{"compound": "Al₄As₃Sb", "space_group": "Cm", "system": "neutral aluminum vacancy (site 2 of 4), biaxially strained by +1.2% in the (101̄0) plane (ordered-cell indices), supercell of 32 atoms, chemical potentials of the pure elements", "method": "DFT (PBE)", "remark": "doubtful: it includes the strain energy of another functional's geometry", "defect formation enthalpy ΔH_f [eV]": 3.32}
{"compound": "germanium nitride", "space_group": "P31c", "system": "neutral nitrogen vacancy (site 2 of 4), 28-atom supercell, N-rich conditions", "method": "BLYP", "remark": "doubtful: it includes the strain energy of another functional's geometry", "defect formation enthalpy ΔH_f [eV]": 2.09}
{"compound": "GeSiO₄", "space_group": "C222₁", "system": "neutral oxygen vacancy (site 1 of 2), pure-element reservoirs, 24-atom supercell", "method": "revTPSS", "remark": "doubtful: it includes the strain energy of another functional's geometry", "defect formation enthalpy ΔH_f [eV]": 3.73}
{"compound": "Ti₃Mo₃Al₂C₄", "space_group": "P3m1", "system": "neutral titanium vacancy (site 2 of 3), pure-element reservoirs, 48-atom supercell", "method": "SevenNet-l3i5 (machine-learned potential)", "defect formation enthalpy ΔH_f [eV]": 3.53}
{"compound": "Nb₅CN₄", "space_group": "I4/m", "system": "neutral niobium vacancy (next to 1 C and 5 N), pure-element reservoirs, 30-atom supercell", "method": "DFT (PBEsol)", "defect formation enthalpy ΔH_f [eV]": 1.31}
{"compound": "AlB2-type YB2", "space_group": "P6/mmm", "system": "neutral Y vacancy, 24-atom cell, Y-rich", "method": "MACE-MPA-0 (machine-learned potential)", "defect formation enthalpy ΔH_f [eV]": 3.71}
{"compound": "hafnium ditelluride", "system": "neutral hafnium vacancy in a sheet, 36-atom supercell, Hf-rich conditions", "method": "DFT (PBEsol)", "defect formation enthalpy ΔH_f [eV]": 4.43}
{"compound": "Sc2MgO4", "space_group": "Fd-3m", "system": "neutral Sc vacancy, 28-atom cell, from the pure elements", "method": "AM05", "remark": "doubtful: it includes the strain energy of another functional's geometry", "defect formation enthalpy ΔH_f [eV]": 13.48}
{"compound": "SnGe₂Si₃N₈", "space_group": "Pm", "system": "neutral germanium vacancy (site 2 of 2), pure-element reservoirs, 28-atom supercell", "method": "DFT (PBEsol)", "remark": "doubtful: it includes the strain energy of another functional's geometry", "defect formation enthalpy ΔH_f [eV]": 8.44}
{"compound": "In₂GaAlSb₄", "space_group": "R3m", "system": "neutral indium-on-gallium antisite, pure-element reservoirs, 32-atom supercell", "method": "DFT (PBEsol)", "defect formation enthalpy ΔH_f [eV]": 0.04}
{"compound": "SnPbGe₂Se₄", "space_group": "Pm", "system": "neutral lead vacancy, pure-element reservoirs, 32-atom supercell", "method": "PET-MAD-S 1.6 (machine-learned potential)", "remark": "doubtful: it includes the strain energy of another functional's geometry", "defect formation enthalpy ΔH_f [eV]": 2.46}
{"compound": "Ba₂ZrSnO₆", "space_group": "P4/mmm", "system": "neutral oxygen vacancy (next to 2 Sn), pure-element reservoirs, 30-atom supercell", "method": "SevenNet-0 (machine-learned potential)", "defect formation enthalpy ΔH_f [eV]": 4.28}